r²SCAN-D4/SMD//B3LYP-D4 predicts that the aqueous oxidation of the Si-Si bond of Si(SiH3)F2-SiH3 (a cluster model of silicon) by H2O2 with H3O⁺ (3 extra waters included explicitly, relative to the preassociated etchant at 1 M, multistep oxidation path) (remark: this method missed its lab check; the change with temperature is unreliable) has a log10 of the pseudo-first-order Eyring rate constant per bond in s⁻¹ at 80 °C and 1 mol/L preassociated etchant of 4.8.
ωB97M-V/C-PCM//B3LYP-D4 predicts that OH⁻ attack on a GeH(SiH3)(OH)-SiH3 cluster representing SiGe with Ge–Si bond rupture in aqueous medium (extra explicit waters: 3, etchant: 1 M, mechanism: associative) (remark: this method missed its lab check; the change with temperature is unreliable; ωB97M-V's barriers for Ge and SiGe are far above those from measured etch rates) has a log10 of the pseudo-first-order Eyring rate constant per bond in s⁻¹ at 80 °C and 1 mol/L etchant of -0.1.
LC-ωPBE-D3(BJ)/SMD//B3LYP-D4 gives the aqueous cleavage of the Ge-O bond of Ge(OH)2F-OGe(OH)3 (a cluster model of GeO2) by H2O2 (keeping its O-O bond) (3 further explicit waters, etchant at 1 mol/L, associative path) (remark: this method missed its lab check; the change with temperature is unreliable) a log10 of the pseudo-first-order Eyring rate constant per bond in s⁻¹ at 80 °C and 1 mol/L etchant of 4.2.
r²SCAN-D4/SMD//B3LYP-D4 predicts that the aqueous cleavage of the Si-O bond of Si(OSiH3)3-OH (a cluster model of SiO2) by acetic acid (3 further explicit waters, etchant at 1 mol/L, associative path) (remark: this method missed its lab check; the change with temperature is unreliable) has a log10 of the pseudo-first-order Eyring rate constant per bond in s⁻¹ at 80 °C and 1 mol/L etchant of 1.4.
ωB97M-V/C-PCM//B3LYP-D4 predicts that nucleophilic cleavage of the Ge–H bond in Ge(GeH3)2(OH)–H (a cluster model for Ge) by the F⁻ anion in aqueous media (direct reaction in 1 M etchant without forming an adduct, 3 extra explicit solvent waters) (remark: this method missed its lab check; the change with temperature is unreliable; rough, as its top isn't a saddle; ωB97M-V's barriers for Ge and SiGe are far above those from measured etch rates) has a log10 of the pseudo-first-order Eyring rate constant per bond in s⁻¹ at 80 °C and 1 mol/L etchant of -9.8.
LC-ωPBE-D3(BJ)/SMD//B3LYP-D4 predicts that the aqueous cleavage of the Si-O bond of SiF2-O in the ring SiF2O(SiH2O)4 (a cluster model of SiO2) by OH⁻ (extra explicit waters: 3, etchant: 1 M, mechanism: associative) (remark: this method missed its lab check; the change with temperature is unreliable) has a log10 of the pseudo-first-order Eyring rate constant per bond in s⁻¹ at 80 °C and 1 mol/L etchant of 3.1.
DLPNO-CCSD(T)/CBS//B3LYP-D4 plus ωB97M-V/SMD solvation gives the breaking of the Si-O bond of SiF3-OH by acid hydrolysis with H3O⁺ as the aqueous etchant (extra explicit waters: 3, etchant: 1 M, mechanism: associative) (remark: this method missed its lab check; the change with temperature is unreliable; probably too high, as the hydronium must stay beside the bond) a log10 of the pseudo-first-order Eyring rate constant per bond in s⁻¹ at 80 °C and 1 mol/L etchant of -1.2 and a log10 of the pseudo-first-order Eyring rate constant per bond in s⁻¹ at 160 °C and 1 mol/L etchant of -0.7.
LC-ωPBE-D3(BJ)/SMD//B3LYP-D4 gives the aqueous cleavage of the Sn-O bond of Sn(OH)3-OZn(OH)(H2O)2 (a cluster model of an oxide of In, Ga, Zn or Sn, such as IGZO or ITO) by HF with H3O⁺ (reactants plus 3 explicit H2O, preformed etchant complex conc. 1 M, incoming group attaches to the metal first) (remark: this method missed its lab check; the change with temperature is unreliable; the metal has fewer neighbors than in many solids, so may react far more easily than its film; the metal may hold too few waters; ωB97M-V's barriers on metals are below measured ones; forms with a further bridge, which can be much lower, were left out) a log10 of the pseudo-first-order Eyring rate constant per bond in s⁻¹ at 80 °C and 1 mol/L preassociated etchant of 7.3.
LC-ωPBE-D3(BJ)/SMD//B3LYP-D4 predicts that the H3PO4 pathway for Si–O cleavage of the SiO_xN_y model cluster Si(NHSiH3)(OSiH3)(OH)-OSiH3 in water (extra explicit waters: 3, etchant: 1 M, mechanism: associative) (remark: this method missed its lab check; the change with temperature is unreliable) has a log10 of the pseudo-first-order Eyring rate constant per bond in s⁻¹ at 80 °C and 1 mol/L etchant of 1.3 and a log10 of the pseudo-first-order Eyring rate constant per bond in s⁻¹ at 160 °C and 1 mol/L etchant of 1.2.
DLPNO-CCSD(T)/CBS//B3LYP-D4 plus ωB97M-V/SMD solvation gives the aqueous cleavage of the Si-H bond of Si(SiH3)(NH2)(OH)-H (a cluster model of silicon with nitrogen) by HF2⁻ (3 further explicit waters, etchant at 1 mol/L, associative path) (remark: this method missed its lab check; the change with temperature is unreliable; probably overstates the barrier, as another protonated group would leave first) a log10 of the pseudo-first-order Eyring rate constant per bond in s⁻¹ at 80 °C and 1 mol/L etchant of 0.8.
ωB97M-V/C-PCM//B3LYP-D4 predicts that the Si-N bond-breaking reaction in wet etching of silicon nitride by aqueous F⁻ (cluster model Si(NHSiH3)2(NH2)-NHSiH3) (extra explicit waters: 3, etchant: 1 M, mechanism: associative) (remark: this method missed its lab check; the change with temperature is unreliable; ωB97M-V's Si-N barriers are far below those from measured etch rates) has a log10 of the pseudo-first-order Eyring rate constant per bond in s⁻¹ at 80 °C and 1 mol/L etchant of -0.8.
r²SCAN-D4/SMD//B3LYP-D4 predicts that Ti–O bond cleavage in the titanium silicate cluster model Ti(OH)3–OSi(OH)3 by HF with H3O⁺ in aqueous solution (reactants plus 3 explicit H2O, preformed etchant complex conc. 1 M, incoming group attaches to the metal first) (remark: this method missed its lab check; the change with temperature is unreliable; the metal has fewer neighbors than in many solids, so may react far more easily than its film; the metal may hold too few waters; ωB97M-V's barriers on metals are below measured ones; forms with a further bridge, which can be much lower, were left out) has a log10 of the pseudo-first-order Eyring rate constant per bond in s⁻¹ at 80 °C and 1 mol/L preassociated etchant of 8.1.
PBE0-D3(BJ)/SMD//B3LYP-D4 gives Ta-N scission by OH⁻ at an oxidized Ta nitride surface (aqueous, cluster model TaO(OH)2-NHTaO(OH)2) (hydrolysis in 1 M etchant with 3 extra explicit solvent waters) (remark: this method missed its lab check; the change with temperature is unreliable; the metal has fewer neighbors than in many solids, so may react far more easily than its film; the metal may hold too few waters; ωB97M-V's barriers on metals are below measured ones; forms with a further bridge, which can be much lower, were left out) a log10 of the pseudo-first-order Eyring rate constant per bond in s⁻¹ at 80 °C and 1 mol/L etchant of 8.3.
ωB97M-V/C-PCM//B3LYP-D4 gives the aqueous cleavage of the Ga-P bond of Ga(OH)2(H2O)-PH2 (a cluster model of GaP) by acid hydrolysis with H3O⁺ (6 further explicit waters, etchant at 1 mol/L, hydrolysis) (remark: this method missed its lab check; the change with temperature is unreliable; the metal has fewer neighbors than in many solids, so may react far more easily than its film; the metal may hold too few waters; ωB97M-V's barriers on metals are below measured ones) a log10 of the pseudo-first-order Eyring rate constant per bond in s⁻¹ at 80 °C and 1 mol/L etchant of 1.8 and a log10 of the pseudo-first-order Eyring rate constant per bond in s⁻¹ at 160 °C and 1 mol/L etchant of 3.8.
PBE0-D3(BJ)/SMD//B3LYP-D4 gives the aqueous cleavage of the Si-O bond of Si(NH2)(OH)2-OSiH3 (a cluster model of silicon oxynitride) by H3PO4 (3 further explicit waters, etchant at 1 mol/L, associative path) (remark: this method missed its lab check; the change with temperature is unreliable; probably overstates the barrier, as another protonated group would leave first) a log10 of the pseudo-first-order Eyring rate constant per bond in s⁻¹ at 80 °C and 1 mol/L etchant of 2.8 and a log10 of the pseudo-first-order Eyring rate constant per bond in s⁻¹ at 160 °C and 1 mol/L etchant of 4.7.
ωB97M-V/C-PCM//B3LYP-D4 predicts that the aqueous cleavage of the Si-O bond of SiF3-OB(OH)3⁻ (a cluster model of borosilicate glass) by water (associative route in pure H₂O, 3 explicit waters in addition to the reactants) (remark: this method missed its lab check; the change with temperature is unreliable; rough, as its top isn't a saddle) has a log10 of the pseudo-first-order Eyring rate constant per bond in s⁻¹ at 80 °C in pure water of 8.5 and a log10 of the pseudo-first-order Eyring rate constant per bond in s⁻¹ at 160 °C in pure water of 7.6.